According to DFT (PBEsol), a neutral Se vacancy (site 4 of 4) in Pb<sub>7</sub>SSe<sub>4</sub>Te<sub>2</sub> (I4mm, no. 107) (supercell of 28 atoms) (remark: doubtful) has a net spin moment of the cell of 0.167 μB and a largest spin moment on one atom of 0.050 μB.

According to TASK, a substitutional Ta impurity at the W site in WN<sub>2</sub> (Fd-3m, no. 227) (1 of 8 replaced) (remark: doubtful) has a net spin moment of the cell of 0.183 μB and a largest spin moment on one atom of 0.019 μB.

At the AM05 level, a neutral Br vacancy in ordered Rb<sub>0.5</sub>K<sub>0.5</sub>Br<sub>0.5</sub>I<sub>0.5</sub> (P4/mmm, no. 123) (supercell of 32 atoms) (remark: doubtful: the moment doesn't fit the electron count, so bands are partly filled on this k-mesh) shows a net spin moment of the cell of 0.750 μB and a largest spin moment on one atom of 0.098 μB.

According to DFT (r2SCAN), Cd substituting for Hf in cotunnite HfO2 (Pnma) (1 in 8) has a net spin moment of the cell of 2 μB and a largest spin moment on one atom of 0.414 μB.

At the N12 level, a substitutional As impurity at the S site (site 4 of 4) in weissbergite (TlSbS<sub>2</sub>) (1 of 16 replaced) (remark: doubtful) shows a net spin moment of the cell of 0.163 μB and a largest spin moment on one atom of 0.031 μB.

According to DFT (PBEsol), a neutral Sb vacancy in SrCa<sub>8</sub>Sb<sub>6</sub> (R-3, no. 148) (supercell of 30 atoms) (remark: doubtful: it relaxed to a cell whose proportions differ from the given one's by over 8%) has a net spin moment of the cell of 0.774 μB and a largest spin moment on one atom of 0.053 μB.

According to DFT (r2SCAN), a neutral Mo vacancy in RbLaMo<sub>2</sub>O<sub>8</sub> (P4/nnc, no. 126) (supercell of 24 atoms) has a net spin moment of the cell of 2 μB and a largest spin moment on one atom of 0.352 μB.

According to DFT (PBEsol), a substitutional Ti impurity at the Cu site in chalcopyrite CuBS<sub>2</sub> (Ti doping level: 10%) has a net spin moment of the cell of 2.926 μB and a largest spin moment on one atom of 1.423 μB.

At the DFT (r2SCAN) level, a substitutional Ta impurity at the Mg site in MgC<sub>2</sub> (P4<sub>2</sub>/mnm, no. 136) (1 of 16 replaced) shows a net spin moment of the cell of 1 μB.

According to DFT (r2SCAN), a substitutional Br impurity at the O site in dreyerite (BiVO<sub>4</sub>) (1 of 24 replaced) has a net spin moment of the cell of 1 μB and a largest spin moment on one atom of 0.700 μB.

According to MS-B86bl, a neutral interstitial Cu atom in NaO (P6<sub>3</sub>/mmc, no. 194) (supercell of 32 atoms) has a net spin moment of the cell of 1 μB and a largest spin moment on one atom of 0.281 μB.

At the AK13 level, neutral Na on the Ni site in Na<sub>2</sub>NiSnO<sub>4</sub> (P2/m, no. 10) (supercell of 32 atoms) shows a net spin moment of the cell of 5 μB and a largest spin moment on one atom of 1.462 μB.

At the DFT (LDA) level, a neutral Cl interstitial in K<sub>3</sub>YCl<sub>6</sub> (R-3, no. 148) (supercell of 30 atoms) shows a net spin moment of the cell of 1 μB and a largest spin moment on one atom of 0.451 μB.

At the hybrid DFT (HSE06) level, a substitutional Ni impurity at the Fe site in MnZnFe<sub>4</sub>O<sub>8</sub> (F-43m, no. 216) (1 of 8 replaced) shows a net spin moment of the cell of 46 μB and a largest spin moment on one atom of 4.195 μB.

At the hybrid DFT (HSE06) level, a substitutional Cd impurity at the Li site in α-LiMgN (F-43m, no. 216) (1 of 16 replaced) (remark: doubtful) shows a net spin moment of the cell of 0.000 μB and a largest spin moment on one atom of 0.000 μB.

At the r2SCAN+SOC level, a substitutional Mn impurity at the Sc site in AlB2-type ScB<sub>2</sub> (1 of 8 replaced) (remark: doubtful) shows a net spin moment of the cell of 2.713 μB.